DFT results

Compound	Space group	Case	Theory	Remark	Result
Hf0.5Zr0.5O2 (Pca2₁) doped with Si at 6.25% of the cation sublattice	-	unstressed, a single quasi-random Hf15Zr15Si2O64 supercell, uniform P reversal in which polar and spacer layers trade places	r2SCAN+rVV10	-	mean anion–cation relative displacement 0.437 Å; average dynamical charge per anion along the switching path -1.94 e
surface reaction MoCl5_ads → MoCl4_ads + Cl_ads on Mo(110) with 14.3 × 10¹⁴ cm⁻² of preadsorbed Zn	-	A = 1.12 nm²	rev-vdW-DF2	this method missed its lab check on clean surfaces' barriers	activation energy from the adsorbed reactant 0.15 eV; saddle-point energy with respect to the gaseous reactant -2.60 eV
monoclinic HfO2	P2_1/c, no. 14	carbon interstitial, M_tot = 1 μ_B at q = +3, M_tot = 0 μ_B at q = +2, metastable state at q = +3	DFT-HSE06	one charge is never the lowest (negative U); such values missed their lab check	reorganisation energy λ for q = +3, starting at the q = +2 equilibrium geometry 1.22 eV; Huang–Rhys factor in charge state +3, starting from the geometry of charge state +2 33; effective phonon energy ħΩ in charge state +3, along the +3/+2 configuration coordinate 31 meV; reorganisation energy λ for q = +2, starting at the q = +3 equilibrium geometry 1.61 eV; Huang–Rhys factor in charge state +2, starting from the geometry of charge state +3 39; effective phonon energy ħΩ in charge state +2, along the +3/+2 configuration coordinate 38 meV
hexagonal Ru	P6_3/mmc, no. 194	free-standing (0001) slab, 1.71 nm thick,, slab of 8 atomic layers, ordered O adlayer (7.9 atoms/nm²) on the top surface, 300 K, transport along [1-100]	RPBE on rescaled r2SCAN geometries	not checked against measurements	G_ball/W 28.3 G₀/nm; ballistic conductance per unit cross-sectional area 1.27 ×10¹⁵ S/m²; (G_bal/A)/(G_bal/A)_bulk 0.920; σ/σ_bulk in the constant relaxation time approximation with τ = τ_bulk 0.660; ballistic conductance normalized to the clean-film value in the same crystallographic direction 0.864
amorphous SiBCN (hydrogen content 8 at.%, cell composition Si28B24N54C8H10)	-	reaction B-N + HF → B-F + H-N of one molecule with one B-N bond, at a representative 1.46 Å B–N bond, with the attacked B coordinated by 3 N, and the leaving N by 1 B and 2 Si at 81° and 83° to that bond	PBE0-D3(BJ) on r2SCAN+rVV10 geometries	not checked against measurements; the glass is a bond-switching model; this glass's gap and easiest reactions may be those of defects	pre-reactive complex energy relative to the separated reactants (free molecule and empty glass) 0.90 eV
β-Si3N4	P63/m	Pt on Si's site, net spin 1 μB at charge -1 and 0 μB at charge -2	r2SCAN + one-dimensional multiphonon theory with HSE06 coupling	the spin is unsure; from an extrapolated curve; other routes probably dominate; such values missed their lab check badly, and real capture can be far faster	direct MPE hole capture cross section at 300 K (initial charge -2) 5.4e-19 cm²
orthorhombic HfSi (011)	Pnma, no. 62	outer planes as cut: Hf2/Si2/Si2/Hf2 at depths of 0.0/0.8/1.5/2.3 Å, axes: 6.9 × 3.8 × 5.2 Å	RPBE//rev-vdW-DF2	not checked against measurements	work function φ 3.19 eV
subsurface hydrogen occupying an interstitial position in Rh(111)	-	weakest-bound H at 10.6 atoms/nm² (6/cell), most stable site at 2.15–4.3 Å depth, others still adsorbed	r2SCAN+rVV10 on rescaled rev-vdW-DF2 geometries	the same calculation in rev-vdW-DF2 missed its lab check on pure metals; the slab may have a lower magnetic state	energy difference ΔE with respect to H at the surface adsorption site 0.83 eV